Simulation summary

Ti2Te3 in R-3, No. 148 by r2SCAN+rVV10 (remark: the magnetic order is undecided) -> net moment 0.2 μB/atom
Sn5Mg4O14 in P-1, No. 2 by DFT-r2SCAN -> density 5.74 g/cm³, energy above competing phases 46 meV/atom, cohesive energy 4.95 eV/atom
In2BaSe2 in R-3m, No. 166 by DFT-HSE06 -> computed least direct gap 1.38 eV, computed band gap with spin-orbit coupling 1.08 eV
ZnZr5ScSb in Immm, No. 71 by r2SCAN+rVV10 -> mean energy of a set of vacancies 1.80 eV
AlBe2Zn2LiS6 in Pna21, No. 33, (1 1 0)-oriented surface by DFT-r2SCAN -> surface energy 0.4 J/m2
OsSi2P4 in Cm, No. 8 by DD-r2SCANH with spin-orbit coupling -> excess of the least direct gap over the band gap by DD-r2SCANH 1.07 eV
α-Al2O3 by DD-RSH-CAM -> computed excess of the least direct gap over the band gap by DD-RSH-CAM 0.00 eV
Li3Ag14GaBr18 in P31m by HSE06 with spin-orbit coupling -> computed band gap 2.0 eV
M'-fergusonite TaHoO4 by DFT-r2SCAN -> bulk modulus 164 GPa
LaRhPO in P4/nmm by DFT-r2SCAN (remark: the magnetic order is undecided) -> net moment 0.1 μB/atom
BeEu2Si3 in P63/mmc, No. 194, (10-14)-oriented surface by DFT-r2SCAN (remark: on (10−14), C next to Eu, H to Be and Eu) -> barrier to splitting adsorbed CH4 in r2SCAN 0.93 eV, barrier to splitting gaseous CH4 in r2SCAN 0.74 eV, energy of CH4's fragments side by side in r2SCAN 0.21 eV, transition-state energy for splitting CH4 in r2SCAN 0.74 eV
Ir2Sc6O in P21/c, No. 14 by DFT-r2SCAN -> shear modulus 35 GPa, Young's modulus 94 GPa
CoRb5Se4 in Cmc21, No. 36 by DFT-HSE06 -> computed least direct gap 1.90 eV, computed band gap with spin-orbit coupling 1.83 eV
Al5Lu3O12 in Ia-3d, No. 230, ion: Cu, by: interstitial, directions: 1 by a search for hops corrected in HSE06 (with a learned potential, which alone relaxed some or all structures) -> migration barrier for interstitial Cu along the easiest path, by HSE06 0.52 eV
ordered In0.5Al0.5As in Pca21, No. 29 by DFT-r2SCAN -> energy of formation -0.5 eV/atom
Ni2Co in P-3m1, No. 164 by DFT-r2SCAN -> density 9.23 g/cm³, energy above competing phases 19 meV/atom, cohesive energy 4.68 eV/atom, states at Fermi level 0.98 per eV per atom
AgLa4Na3Te8 in R3m, No. 160 by DFT-HSE06 -> computed band gap with spin-orbit coupling 1.57 eV
Nb2SnBiS4 in P21/c, No. 14 by r2SCAN+rVV10 -> volume 21 Å³/atom
ZrTaIr2SnSb in P-4m2 by DFT-PBEsol -> energy of formation -0.7 eV/atom
Be2SiS2Br4 in Ibam, No. 72 by DFT-r2SCAN -> density 2.83 g/cm³, energy above competing phases 28 meV/atom, cohesive energy 3.64 eV/atom
BeB4ON4 in R3m, No. 160, (10-11)-oriented surface by DFT-r2SCAN (remark: may be polar) -> surface energy 2.5 J/m2
LiSn2Te3 in R-3m by r2SCAN+rVV10 -> energy of formation -0.4 eV/atom
MgZnSe2 in Pmc21 by DFT-r2SCAN -> density 4.19 g/cm³, energy above competing phases 16 meV/atom, cohesive energy 3.21 eV/atom
InBi16GdAs6Te18 in P1, No. 1 by r2SCAN+rVV10 -> energy of formation -0.2 eV/atom